First-principles data

Ra$_{2}$LuSbO$_{6}$ (space group Fm$\bar{3}$m), Lu$_{\mathrm{i}}^{0}$ defect, 30-site supercell, all Δμ = 0 relative to the elemental phases by DFT (PBEsol) (remark: doubtful) → E$_{form}$ 7.3 eV
Pd$_{3}$Au$_{12}$In (space group P4/mmm), v$_{\mathrm{Pd}}^{0}$ defect (site 2 of 2), 32-site supercell, all Δμ = 0 relative to the elemental phases by r2SCAN meta-GGA → E$_{form}$ 0.7 eV
Ba$_{2}$HfS$_{4}$ (space group P2$_{1}$/m), As$_{\mathrm{S}}$ defect (site 1 of 3), substituted fraction x = 1/16 by PBEsol+SOC → net spin magnetization integrated over the cell 0.924 Bohr magnetons, largest local magnetic moment (spin contribution) 0.283 Bohr magnetons, largest orbital moment magnitude on any atom 0.005 Bohr magnetons
Zr$_{2}$Ge(101) (space group I4/mcm), 10.4 Å thick by r2SCAN meta-GGA → average distance from each atom to its closest neighbor 2.796 Å, film thickness measured between the outermost atomic centers 8.849 Å, separation of the closest pair of atoms 2.730 Å
chalcopyrite cadmium tin diphosphide, Ni$_{\mathrm{Sn}}$ defect, substituted fraction x = 1/8 by r²SCAN+rVV10 → substitution energy 1.6 eV
GaAl4AsSb4 (space group Imm2) by DFT (PBEsol) → atomic volume 28 Å³ per atom
Hf3RhCo2 (space group P4/mmm), (110) surface, 8.9 Å film by r2SCAN meta-GGA → density of states within about 0.2 eV of the Fermi energy 0.539 states/eV per atom, spin polarization near E$_{F}$ 16.19 %, largest local magnetic moment (spin contribution) 1.451 Bohr magnetons
Ba4SrCa3Bi4 (space group I-42m) by r2SCAN meta-GGA → ΔE$_{f}$ -0.9 eV per atom
wurtzite InN (space group P63mc), neutral N vacancy, 36-atom cell, In-rich by DFT (PBEsol) → E$_{form}$ 1.5 eV
BaSrNCl(11$\bar{2}$0) (space group R3m), 11.8 Å thick by optB88-vdW (remark: doubtful: it includes the strain energy of another functional's geometry) → surface energy σ 0.7 J/m2
IrCu, (100) film, thickness ≈ 11 Å, indexed as {111} in the underlying cubic cell, Al substituted for the outermost Cu by r2SCAN meta-GGA → work function 5.1 eV
Pb$_{3}$O$_{4}$ (trilead tetraoxide) (space group Pbam) by HSE06 hybrid DFT → computed widest gap in the density of states around E$_{F}$ 1.876 eV, computed highest occupied to lowest unoccupied eigenvalue gap 1.876 eV [experimental value: Pb3O4 (P42/mbc): band gap 2.1 eV (n-type)]
RuPt (space group P4/mmm), O$_{\mathrm{i}}^{0}$ defect, in the platinum-rich limit, using a cell of 32 atoms by TM (remark: doubtful: it includes the strain energy of another functional's geometry) → E$_{form}$ 1.9 eV
Al$_{8}$C$_{3}$N$_{4}$ (space group R$\bar{3}$m), Li$_{\mathrm{Al}}$ defect (next to 1 C and 3 N), substituted fraction x = 1/24 by PET-OMat-S (machine-learned potential) → substitution energy 2.9 eV
Ca$_{4}$AuSnN$_{2}$(110) (space group Amm2), 5.7 Å thick by r2SCAN meta-GGA → computed bandgap 0.3 eV
NbRh2Pt (space group P4/mmm), V substituting for Nb, 1 in 8 by DFT (PBEsol) → density of states within about 0.4 eV of the Fermi energy 0.652 states/eV per atom